Calculated properties

formula & space group & case & method & result \\
\hline
FeBaTeO$_{6}$ & P312 & - & r²SCAN+U and HSE06 & longitudinal piezoelectric e constant maximised over direction 0.52 C m⁻²; maximum d$_{33}$ over all directions 8.4 pC/N; largest piezoelectric shear constant d 19.3 pC/N; magnitude of d$_{h}$ 0.0 pC/N; effective g$_{33}$ along the optimum direction 57.3 mV m/N; max. thickness-mode k² 1.1 % \\
ZnTa2N4 & Fd-3m & - & r2SCAN & isotropic average of the electronic dielectric tensor 11.04 \\
RbCdCO$_{3}$F & P-6m2 & electrons & r²SCAN with spin–orbit coupling & largest ratio of power factor to scattering time at 300 K 2.8 ×10¹⁰ W/(m K² s); largest ratio of power factor to scattering time at 600 K 7.7 ×10¹⁰ W/(m K² s); largest ratio of power factor to scattering time at 900 K 14 ×10¹⁰ W/(m K² s) \\
strontium zinc silicide (SrZnSi) & P6$_{3}$/mmc & - & r2SCAN & ħΩ_p 1.7 eV; RMS Fermi speed 0.39 ×10⁶ m/s; Allen–Dynes logarithmically averaged phonon energy 17 meV; root-mean-square phonon energy ħω_2 weighted by electron–phonon coupling 21 meV; λ⟨(ħω)²⟩ 76 meV²; λ-weighted median phonon energy 20 meV \\